DFT results

Crystal & Space group & Case & Functional & Result \\
\hline
CrP$_2$O$_7$ & P2$_1$/c & - & r2SCAN+U & elastic shear modulus 46 GPa; modulus of elasticity 116 GPa \\
Sr4NiO5 & R-3m & - & r2SCAN+U & theoretical smallest direct gap 3.38 eV \\
Al$_4$CuFe$_3$ & I4/mmm & - & r²SCAN & mean atomic volume 12 Å³ per atom \\
RuMn & Pm$\bar{3}$m & double counting: fixed, bands: r2scan, kelvin: 600 & r2SCAN+DMFT at 600 K with a fixed double counting, paramagnetic & DMFT gap in the paramagnetic phase 0.0 eV; max. long-lived local moment m$_z$ (DMFT, PM phase) 3.00 μB; largest instantaneous local magnetic moment along one axis from DMFT 3.32 μB \\